At the r2SCAN molecular dynamics level, the recoil ejection of HfF from the surface of hydroxylated monoclinic HfO2(-111), with 2.3 terminal OH and 2.3 bridging OH per nm², then modified (OH replaced by F: 3.1 per nm²) (kick along the outward normal to the group HfF as a whole, which has 5 Hf-O and 1 Hf-F bonds to the surface and whose Hf lies 1.85 Å below the highest atom, 1.31 nm² cell at 0 K) (remark: not checked against measurements; may be off, as the trajectory didn't conserve energy well) shows an outward translational energy of desorbed HfF<sub>2</sub>O (estimated, 22.6 eV recoil) of 1.35 eV.